Calculations on Ta8Pt (Fmmm) with DFT (r2SCAN) yield an imaginary dielectric function ε_2 (interband only) at 3 eV of 15 and an imaginary dielectric function ε_2 (interband only) at 5 eV of 13. With DFT (r2SCAN), we obtain for ZrTiAsP (P-6m2) an imaginary dielectric function ε_2 (interband only) at 3 eV of 14 and an imaginary dielectric function ε_2 (interband only) at 5 eV of 8.0. With DFT (r2SCAN), we obtain for Nd3NiGa10 (Pmmm) an imaginary dielectric function ε_2 (interband only) at 0.5 eV of 37, an imaginary dielectric function ε_2 (interband only) at 0.75 eV of 30, an imaginary dielectric function ε_2 (interband only) at 1 eV of 32, an imaginary dielectric function ε_2 (interband only) at 1.25 eV of 29, an imaginary dielectric function ε_2 (interband only) at 1.5 eV of 28 and an imaginary dielectric function ε_2 (interband only) at 2 eV of 27. Calculations on Mg2NiGa (P63/mmc) with DFT (r2SCAN) yield an imaginary dielectric function ε_2 (interband only) at 3 eV of 21 and an imaginary dielectric function ε_2 (interband only) at 5 eV of 5.8. Calculations on LaPd5Sn (P4/mmm) with DFT (r2SCAN) yield an imaginary dielectric function ε_2 (interband only) at 3 eV of 9.8 and an imaginary dielectric function ε_2 (interband only) at 5 eV of 7.7. Calculations on La2MgSn2 (P4/mbm) with DFT (r2SCAN) yield an imaginary dielectric function ε_2 (interband only) at 3 eV of 15 and an imaginary dielectric function ε_2 (interband only) at 5 eV of 7.2. Calculations on SrInSn2 (P4/mmm) with DFT (r2SCAN) yield an imaginary dielectric function ε_2 (interband only) at 3 eV of 11 and an imaginary dielectric function ε_2 (interband only) at 5 eV of 3.8. With DFT (r2SCAN), we obtain for Ba3Ag2Ge2 (C2/m) an imaginary dielectric function ε_2 (interband only) at 0.5 eV of 18, an imaginary dielectric function ε_2 (interband only) at 0.75 eV of 15, an imaginary dielectric function ε_2 (interband only) at 1 eV of 18, an imaginary dielectric function ε_2 (interband only) at 1.25 eV of 15, an imaginary dielectric function ε_2 (interband only) at 1.5 eV of 13 and an imaginary dielectric function ε_2 (interband only) at 2 eV of 13. With DFT (r2SCAN), we obtain for CaNi5Sb3 (Cmcm) an imaginary dielectric function ε_2 (interband only) at 3 eV of 7.5 and an imaginary dielectric function ε_2 (interband only) at 5 eV of 6.8. With DFT (r2SCAN), we obtain for CaYCu2 (Fm-3m) an imaginary dielectric function ε_2 (interband only) at 3 eV of 5.9 and an imaginary dielectric function ε_2 (interband only) at 5 eV of 7.1. With DFT (r2SCAN), we obtain for Sr9Tl4H (I4/m) an imaginary dielectric function ε_2 (interband only) at 0.5 eV of 32, an imaginary dielectric function ε_2 (interband only) at 0.75 eV of 20, an imaginary dielectric function ε_2 (interband only) at 1 eV of 29, an imaginary dielectric function ε_2 (interband only) at 1.25 eV of 18, an imaginary dielectric function ε_2 (interband only) at 1.5 eV of 18 and an imaginary dielectric function ε_2 (interband only) at 2 eV of 12. With DFT (r2SCAN), we obtain for SrCu2Ge2 (P4/nmm) an imaginary dielectric function ε_2 (interband only) at 0.5 eV of 51, an imaginary dielectric function ε_2 (interband only) at 0.75 eV of 27, an imaginary dielectric function ε_2 (interband only) at 1 eV of 23, an imaginary dielectric function ε_2 (interband only) at 1.25 eV of 21, an imaginary dielectric function ε_2 (interband only) at 1.5 eV of 16 and an imaginary dielectric function ε_2 (interband only) at 2 eV of 7.2.